Calculated properties

| crystal | symmetry | case | theory | result | measured |
|---|---|---|---|---|---|
| LiTaIrAl | F-43m, cubic | - | HSE06 | theoretical smallest direct gap 2.083 eV | - |
| LiBeP | P4/nmm | +1.5% uniaxial strain along [001] | PBEsol+D3(BJ) | theoretical smallest direct gap 1.561 eV | - |
| rhombohedral Bi2Te3 | - | pressure: 1.5 GPa | PBEsol+D3(BJ) | theoretical smallest direct gap 0.319 eV | Bi2Te3 (R-3m) at ambient pressure: smallest direct gap 0.18 eV |
| GaAl2BP4 | P3m1, trigonal | (0001) in-plane biaxial strain of +1% | LDA | theoretical smallest direct gap 0.678 eV | - |
| Cd3HgS2Te2 | P3m1, trigonal | +2% uniaxial strain parallel to [0001] | HSEsol | theoretical smallest direct gap 0.355 eV; energy relative to the unstrained cell 1.749 meV/atom; uniaxial stress, positive in tension 1.317 GPa | - |
| Sr2ZrTiO6 | Pm, monoclinic | - | r2SCANh | theoretical smallest direct gap 5.293 eV | - |
| CsAgHfF6 | P312, trigonal | shear strain of +4.5% between the [1-100] and [11-20] directions | HSE06 | theoretical smallest direct gap 5.444 eV; energy relative to the unstrained cell 0.799 meV/atom; shear stress 0.251 GPa | - |
| BaCa2Br6 | P-31m, trigonal | +2.4% uniaxial strain parallel to [0001] | HSE06 | theoretical smallest direct gap 5.955 eV; energy relative to the unstrained cell 0.858 meV/atom; uniaxial stress, positive in tension 0.310 GPa | - |
| Pb2Zn4S5Se | R3m | on the lattice of Hg2Zn4S5Se | r²SCAN | theoretical smallest direct gap 1.127 eV | - |
| Cd2HgSTe2 | P3m1, trigonal | - | HSE06 | theoretical smallest direct gap 0.433 eV | - |
| In2GaN3 | Cmc21 | - | PBEsol | theoretical smallest direct gap 0.163 eV | - |
| CdZnS2 | Pmc21, orthorhombic | - | HSE06 | theoretical smallest direct gap 2.643 eV | - |
| In2GaF5 | I4mm, tetragonal | +1% uniaxial strain parallel to [110] | HSE06 | theoretical smallest direct gap 3.500 eV | - |
| KSnFI2 | P21/m, monoclinic | - | HSE06 | theoretical smallest direct gap 3.253 eV | - |
| SrSc2HfO6 | R-3, rhombohedral | - | QSGW | theoretical smallest direct gap 7.720 eV | - |
| Au3NbSeTe3 | R3m, rhombohedral | - | HLE17 | theoretical smallest direct gap 1.392 eV | - |